| Formula | Case | Theory | Shortest Ag-Mo distance from the solute [Å] | Bader charge of solute Ag [e] | Volume of the Voronoi polyhedron around the Ag solute [Å^3] |
|---|---|---|---|---|---|
| Ag atom at the Σ3 twist boundary on the (110) plane of bcc Mo | most stable site, one solute atom per 0.84 nm² | DFT (r2SCAN) | 2.71 | -0.63 | 16.4 |